Simulation summary

[r2SCAN+rVV10] polar orthorhombic (Pca21) Hf0.5Zr0.5O2 with Al on 6.25% of the cation sites and compensating vacancies on 1.56% of the O sites, (001) film at -3% biaxial strain, one quasi-random Hf15Zr15Al2O63 cell, single domain, axis 1 the long one and 3 along the polarization as counted from fluorite (remark: not checked against measurements): stiffness matrix element C44 = 79 GPa, stiffness matrix element C55 = 85 GPa, stiffness matrix element C66 = 133 GPa
[PBEsol] Y,Ta-codoped polar orthorhombic HfO2 (Pca2₁) with 3.12% Y and 3.12% Ta on the cation sites, stress-free, one Hf30YTaO64 SQS, monodomain, 1 = long axis, 3 = polarization direction with fluorite as the nonpolar reference (remark: not checked against measurements): stiffness matrix element C44 = 90 GPa, stiffness matrix element C55 = 91 GPa, stiffness matrix element C66 = 132 GPa
[r2SCAN+rVV10] Pca2₁ Hf0.5Zr0.5O2 with 3.12% Pb on cation sites, compensated by vacancies on 1.56% of O sites, stress-free, one Zr16Hf15PbO63 SQS, monodomain, 1 = long axis, 3 = polarization direction with fluorite as the nonpolar reference (remark: not checked against measurements): stiffness matrix element C44 = 89 GPa, stiffness matrix element C55 = 88 GPa, stiffness matrix element C66 = 121 GPa
[LDA] Pca2₁ ZrO2 with 3.12% Zn on cation sites, compensated by vacancies on 1.56% of O sites, (111) film, -2% biaxial strain, Zr31ZnO63 SQS cell, single domain, axis 1 = long axis, axis 3 ∥ P (fluorite reference) (remark: not checked against measurements): stiffness matrix element C44 = 81 GPa, stiffness matrix element C55 = 89 GPa, stiffness matrix element C66 = 124 GPa
[r2SCAN] polar o-Hf0.5Zr0.5O2 with 6.25% of the cations replaced by Si, stress-free, one Hf15Zr15Si2O64 SQS, monodomain, 1 = long axis, 3 = polarization direction with fluorite as the nonpolar reference (remark: not checked against measurements): stiffness matrix element C44 = 80 GPa, stiffness matrix element C55 = 3 GPa, stiffness matrix element C66 = 87 GPa
[LDA] Pca2₁ HfO2 with 3.12% Sr on cation sites, compensated by vacancies on 1.56% of O sites, (001) film, +2% biaxial strain, Hf31SrO63 SQS cell, single domain, axis 1 = long axis, axis 3 ∥ P (fluorite reference) (remark: not checked against measurements): stiffness matrix element C44 = 87 GPa, stiffness matrix element C55 = 78 GPa, stiffness matrix element C66 = 111 GPa
[PBEsol] nitrogen-doped polar orthorhombic ZrO2 (space group Pca2_1), N on 3.12% of anion sites, compensating V_O on 1.56% of O sites, (111) thin film biaxially strained by -2%, Zr32O61N2 simulation cell, single-domain state, x_1 along the long axis, x_3 along P measured from fluorite (remark: not checked against measurements): stiffness matrix element C44 = 78 GPa, stiffness matrix element C55 = 81 GPa, stiffness matrix element C66 = 115 GPa
[PBEsol] Pca2₁ Hf0.5Zr0.5O2 with 3.12% Sr on cation sites, compensated by vacancies on 1.56% of O sites, (001) film, +2% biaxial strain, Zr16Hf15SrO63 SQS cell, single domain, axis 1 = long axis, axis 3 ∥ P (fluorite reference) (remark: not checked against measurements): stiffness matrix element C44 = 77 GPa, stiffness matrix element C55 = 62 GPa, stiffness matrix element C66 = 93 GPa
[r2SCAN] polar o-Hf0.5Zr0.5O2 with 12.5% of the cations replaced by Ce, (111) film, -2% biaxial strain, Hf14Zr14Ce4O64 SQS cell, single domain, axis 1 = long axis, axis 3 ∥ P (fluorite reference) (remark: not checked against measurements): stiffness matrix element C44 = 83 GPa, stiffness matrix element C55 = 82 GPa, stiffness matrix element C66 = 119 GPa
[HSE06] Sc,F-codoped polar orthorhombic HfO2 (Pca2₁) with Sc on 6.25% of cation sites and F on 3.12% of anion sites, stress-free, one Hf30Sc2O62F2 SQS, monodomain, 1 = long axis, 3 = polarization direction with fluorite as the nonpolar reference (remark: not checked against measurements): stiffness matrix element C44 = 96 GPa, stiffness matrix element C55 = 89 GPa, stiffness matrix element C66 = 130 GPa
[LDA] Sc,Ta-codoped polar orthorhombic Hf0.5Zr0.5O2 (Pca2₁) with 6.25% Sc and 6.25% Ta on the cation sites, stress-free, one Hf14Zr14Sc2Ta2O64 SQS, monodomain, 1 = long axis, 3 = polarization direction with fluorite as the nonpolar reference (remark: not checked against measurements): stiffness matrix element C44 = 90 GPa, stiffness matrix element C55 = 96 GPa, stiffness matrix element C66 = 136 GPa
[r2SCAN+rVV10] Pca2₁ HfO2 with 6.25% La on cation sites, compensated by vacancies on 1.56% of O sites, (111) film, -2% biaxial strain, Hf30La2O63 SQS cell, single domain, axis 1 = long axis, axis 3 ∥ P (fluorite reference) (remark: not checked against measurements): stiffness matrix element C44 = 96 GPa, stiffness matrix element C55 = 87 GPa, stiffness matrix element C66 = 123 GPa